Simulation summary

Hf3Be2C4 (Pnnm), (210) surface
functional: r2SCAN meta-GGA
γ_surf: 2.4 J m⁻²

Cd3Cs2Te4 (No. 13)
functional: HSE06 hybrid DFT
calculated smallest valence-to-conduction band separation at the same k-point: 2.48 eV
experiment: Cd3Cs2Te4 (Ibam): band gap = 2.45 eV (direct)

KZnGaAl2P4 (P3m1)
functional: DFT (PBEsol)
shear modulus G: 34 GPa
E: 86 GPa

RbInP (C2/m)
functional: G0W0 with spin-orbit coupling
calculated energy gap: 1.3 eV

Al3Mn2Ge(130) slab (No. 5)
functional: r2SCAN meta-GGA
γ_surf: 1.1 J m⁻²

CdMg5S6 (No. 12)
functional: HSE06 hybrid DFT
calculated smallest valence-to-conduction band separation at the same k-point: 3.07 eV
bandgap calculated with spin–orbit coupling (SOC): 3.06 eV

antipolar orthorhombic ZrO2
functional: r2SCAN meta-GGA
bulk modulus K: 225 GPa
experiment: bulk modulus = 220 GPa (high-pressure orthorhombic-I, powder, isothermal, zero-pressure value from 10-25 GPa data, derivative assumed 5, static compression)

ReWV3 (No. 107), spin-orbit: if heavy
functional: Ziman's formula (on r²SCAN's electron-phonon coupling, with PBEsol's spin-orbit correction)
relative increase in electron-phonon resistivity with temperature at 300 K in r²SCAN (spin-orbit correction included, if any): 0.397 % per K